DFT results

compound  space group  system  method  remark  electron effective mass [m_e]
ZrHf2S3Se3  Cm  -  vdW-DF-C09  doubtful  0.49
AlScIn2O6  Cm  -  PW91  -  0.29
SnGe2SSe2  P3m1  -  r2SCAN+rVV10  doubtful: the gap is so narrow that the bands may be inverted  0.10
Sn3SSe5  Cm  -  PBE+D3(BJ)  -  0.28
Al3GaIn2P5N  P31m  -  PBE  -  0.18
Cs3HF2  Immm  -  PBEsol+D3(BJ)  doubtful  0.70
Cd3Br4Cl2  P-1  sheet, thickness of 2 layers  r2SCAN+D4  -  0.36
ordered In0.5Ga0.5Se  P63mc  -  PBE+D3(BJ)  -  0.08
CdHg3Zn4Se8  R3m  -  r2SCAN+rVV10  -  0.04
LiZnPSe4  I-4  -  PBEsol  -  0.99
MgSiO3 (magnesium metasilicate)  C2/m  -  PBE  -  0.42
Bi2ScSbTe6  Cm  sheet, number of layers: 1  PBE+D3(BJ)  doubtful  0.17
ordered YSc0.5Al0.25In0.25N2  Pm  -  PBE  doubtful  0.32
ordered Mg0.5Zn0.5Ga2O4  F-43m  -  PBE+D3  -  0.26
Mo2WS6  Cm  sheet, number of layers: 1  LDA  -  0.43
BiSb3Se2Te4  Pm  -  PBE+D3(BJ)  doubtful: the gap is so narrow that the bands may be inverted  0.20
ordered In0.5Ga0.5S  P63mc  sheet, number of layers: 1  optB88-vdW  -  0.21
ordered W0.5Mo0.5Se0.5Te1.5  Imm2  -  SCAN  -  0.63
GeHf2O6  C222  -  PBEsol  -  0.65
ordered In0.5Al0.5GaO3  R3  -  PBE  -  0.25
BiSbCr2O6  R3  -  PBE  doubtful: the gap is so narrow that the bands may be inverted  1.29
ordered Sn0.25Ge0.25Si0.5O2  P3  -  r²SCAN  -  0.59
ordered Cd0.5Zn0.5AlGaO4  Imm2  -  PBEsol+U  -  0.27
ordered Al0.25Ga0.75P0.25As0.5Sb0.25  Cm  -  PBEsol  -  0.08